Simulation summary

## Mn3Rh (Pm-3m, cubic), (001) in-plane biaxial strain of +2.25%
GW (G0W0 from PBE) results
calculated electronic band gap: 0.00 eV

## MgHg2Se2Te (Imm2, orthorhombic)
r2SCAN0 results
calculated electronic band gap: 1.70 eV

## Sc2CF2 (P-3m1, trigonal)
DD-RSH-CAM results
calculated electronic band gap: 2.27 eV

## cadmium selenogallate (CdGa2Se4) (P-42m, tetragonal)
PBEsol+D3(BJ) results
calculated electronic band gap: 1.10 eV
measured: CdGa2Se4 (defect chalcopyrite, I-4): band gap = 2.43 eV (298 K)

## sodium digermanate (Na2Ge2O5) (C2/m, monoclinic), lattice fixed to that of Na2Ti2O5
BEEF-vdW results
calculated electronic band gap: 0.94 eV

## VCuAl2 (P4/mmm)
HSE results
calculated electronic band gap: 0.00 eV

## BeZn4Se5 (R3m)
HSE results
calculated electronic band gap: 2.76 eV

## CuCoS2 (P2_1/m, monoclinic)
HSE results
remark: doubtful
calculated electronic band gap: 1.34 eV